Simulation summary

* FeF3 in Pnma, transition: Néel: r2SCAN linear response Curie-Weiss temperature from linear response -630 K, magnon band width W$_{mag}$ (linear-response method) 74 meV, magnon velocity v$_{m}$ calculated by the linear-response method 24.8 km/s; vs experiment: FeF3 (rhombohedral, R-3c): Curie-Weiss temperature -600 K (approximate)
* CoRuO4 in Cmmm: r2SCAN linear response Curie-Weiss temperature from linear response -59 K
* monoclinic NiFeO$_{5}$P in C2/c, transition: Néel: r2SCAN linear response Curie-Weiss temperature from linear response -361 K, magnon velocity v$_{m}$ calculated by the linear-response method 26.2 km/s
* MnNbO4 in I41md, transition: Curie: PBE+U linear response Curie-Weiss temperature from linear response 193 K, magnon band width W$_{mag}$ (linear-response method) 47 meV, spin stiffness D from linear-response theory 50 meV Å²; vs experiment: MnNbO4 (rutile, P42/mnm): Curie-Weiss temperature -60 K (fit 78 to 295 K, magnetic susceptibility)